First-principles data

| Crystal | Space group | System | Theory | Unit-cell parameter a [Å] | c-axis length [Å] | Crystal density [g/cm^3] | Average distance from each atom to its closest neighbor [Å] | Distance from phosphorus to the closest atom in its first coordination shell [Å] | d_max from P to its first coordination shell [Å] |
|---|---|---|---|---|---|---|---|---|---|
| ordered In₀.₅Al₀.₅P₀.₇₅Sb₀.₂₅ | R3m | -1% equibiaxial strain in (112̄0) | HSE06 hybrid DFT | 4.119 | 40.17 | 4.170 | 2.448 | 2.346 | 2.540 |